Crystal; Space group; Case; Functional; Change in volume [%]
hexagonal NiAgCu₂In₂; P6̄m2; pressurized to 3 GPa; PBE; -2.700
rhombohedral AuLi₇O₄; R3̄m; pressurized to 8 GPa; PBE; -11.38
SrTi2ZrO6; P4/mmm; at 12 GPa; PBEsol; -5.300
tetragonal Cu₂FCl; P4/mmm; pressurized to 2 GPa; PBEsol; -2.405
hexagonal CrSi₂; -; pressurized to 3 GPa; PBE; -1.470
Mg2Cd4Se3Te3; P3m1; at 6 GPa; PBEsol; -10.25
tetragonal YNbO₄; P4̄m2; pressurized to 2 GPa; PBEsol; -1.105
tetragonal LuYAl₂O₆; P4/mmm; pressurized to 3 GPa; PBEsol; -1.331